First-principles data

DFT (PBE) predicts that a neutral oxygen monovacancy (V$_{O}$) (next to 1 Cd and 3 Zn) in CdZn$_2$O$_3$ in P3m1 (24-atom supercell) has a mean outward shift of the defect site's first shell of neighbours of -0.101 Å and a largest shift of a host atom of 0.405 Å. DFT (PBE) predicts that a neutral platinum monovacancy (V$_{Pt}$) in PtCuAl$_3$ in P3m1 (30-atom supercell) has a mean outward shift of the defect site's first shell of neighbours of -0.064 Å and a largest shift of a host atom of 0.159 Å. r2SCAN meta-GGA gives a neutral arsenic antisite on the phosphorus site (As$_{P}$) (site 5 of 5) in B$_6$P$_5$As in Cm (36-atom supercell) a mean outward shift of the defect site's first shell of neighbours of 0.073 Å and a largest shift of a host atom of 0.077 Å. r2SCAN+D3(BJ) predicts that a neutral Se vacancy (next to 3 Ge) in SnGeSe4 in P-3m1 (24-atom cell) has a mean outward shift of the defect site's first shell of neighbours of 0.139 Å and a largest shift of a host atom of 0.141 Å. DFT (PBE) gives a neutral vanadium monovacancy (v$_{V}$) in Nb$_2$VN$_3$ in P$\bar{6}$m2 (24-atom supercell) a mean outward shift of the defect site's first shell of neighbours of 0.113 Å and a largest shift of a host atom of 0.115 Å. r2SCAN meta-GGA gives a neutral cadmium monovacancy (V$_{Cd}$) (site 4 of 4) in Cd$_4$ZnTe$_5$ in Cm (30-atom supercell) a mean outward shift of the defect site's first shell of neighbours of -0.228 Å and a largest shift of a host atom of 0.260 Å. DFT (PBE) gives a neutral S vacancy (next to 2 Cd and 2 Mg) in MgCd5S3Te3 in Pm (24-atom cell) a mean outward shift of the defect site's first shell of neighbours of -0.070 Å and a largest shift of a host atom of 0.755 Å. DFT (PBEsol) gives a neutral silicon monovacancy (V$_{Si}$) in chalcopyrite MgSiP$_2$ (32-atom supercell) a mean outward shift of the defect site's first shell of neighbours of -0.496 Å and a largest shift of a host atom of 1.404 Å. r2SCAN meta-GGA gives a neutral antimony antisite on the indium site (Sb$_{In}$) (next to 1 P and 3 Sb) in In$_2$PSb in P3m1 (36-atom supercell) a mean outward shift of the defect site's first shell of neighbours of 0.125 Å and a largest shift of a host atom of 0.335 Å. DFT (PBEsol) predicts that a neutral Bi vacancy in Bi2O2Se in I4/mmm (25-atom cell) has a mean outward shift of the defect site's first shell of neighbours of 0.152 Å and a largest shift of a host atom of 0.153 Å. DFT (PBE) predicts that a neutral Ge vacancy (site 7 of 8) in Ge2Sn in P3m1 (36-atom cell) has a mean outward shift of the defect site's first shell of neighbours of -0.275 Å and a largest shift of a host atom of 0.601 Å. DFT (PBEsol) gives a neutral lutetium monovacancy (V$_{Lu}$) (site 2 of 2) in Lu$_2$TaNbO$_8$ in P2 (24-atom supercell) a mean outward shift of the defect site's first shell of neighbours of 0.170 Å and a largest shift of a host atom of 0.338 Å. DFT (PBE) gives a neutral Li vacancy in Li2LaAl in Fm-3m (32-atom cell) a mean outward shift of the defect site's first shell of neighbours of -0.056 Å and a largest shift of a host atom of 0.220 Å. DFT (PBEsol) gives a neutral O vacancy (site 4 of 6) in HfZrNb2O8 in Pmm2 (24-atom cell) a mean outward shift of the defect site's first shell of neighbours of -0.160 Å and a largest shift of a host atom of 0.620 Å. DFT (PBEsol) gives a neutral aluminum monovacancy (V$_{Al}$) (site 3 of 3) in TiAl$_3$O$_6$ in R3 (40-atom supercell) a mean outward shift of the defect site's first shell of neighbours of 0.158 Å and a largest shift of a host atom of 0.254 Å. DFT (PBEsol) gives a neutral gallium monovacancy (V$_{Ga}$) (site 2 of 3) in Ga$_5$Al$_2$Sb$_7$ in Imm2 (28-atom supercell) a mean outward shift of the defect site's first shell of neighbours of -0.389 Å and a largest shift of a host atom of 0.521 Å. r2SCAN meta-GGA predicts that a neutral potassium monovacancy (V$_{K}$) in K$_2$TaNbO$_6$ in Fm$\bar{3}$m (40-atom supercell) has a mean outward shift of the defect site's first shell of neighbours of 0.020 Å and a largest shift of a host atom of 0.153 Å. PBE+D3(BJ) predicts that a neutral Cd-on-Pb antisite in PbCdI4 in P3m1 (24-atom cell) has a mean outward shift of the defect site's first shell of neighbours of -0.183 Å and a largest shift of a host atom of 0.186 Å. DFT (PBEsol) gives a neutral magnesium monovacancy (V$_{Mg}$) in post-perovskite MgGeO$_3$ in Cmcm (30-atom supercell) a mean outward shift of the defect site's first shell of neighbours of 0.058 Å and a largest shift of a host atom of 0.182 Å. r2SCAN meta-GGA gives a neutral sulfur monovacancy (V$_{S}$) (site 1 of 4) in K$_2$Sb$_4$S$_7$ in C2/c (26-atom supercell) a mean outward shift of the defect site's first shell of neighbours of -0.295 Å and a largest shift of a host atom of 0.565 Å. r2SCAN meta-GGA gives a neutral oxygen monovacancy (V$_{O}$) (site 1 of 4) in Mg$_4$HfTiO$_8$ in P222$_1$ (28-atom supercell) a mean outward shift of the defect site's first shell of neighbours of -0.008 Å and a largest shift of a host atom of 0.108 Å. DFT (PBEsol) predicts that a neutral Mo-on-Ge antisite (next to 5 Ge and 5 Mo) in WMo2Ge6 in C2/m (27-atom cell) has a mean outward shift of the defect site's first shell of neighbours of -0.020 Å and a largest shift of a host atom of 0.098 Å. r2SCAN meta-GGA gives a neutral Si vacancy (site 1 of 3) in TaSi3C4 in Cm (24-atom cell) a mean outward shift of the defect site's first shell of neighbours of 0.147 Å and a largest shift of a host atom of 0.204 Å. DFT (PBEsol) gives a neutral oxygen monovacancy (V$_{O}$) (site 4 of 4) in Al$_2$AsPO$_8$ in I$\bar{4}$ (24-atom supercell) a mean outward shift of the defect site's first shell of neighbours of -0.246 Å and a largest shift of a host atom of 0.583 Å.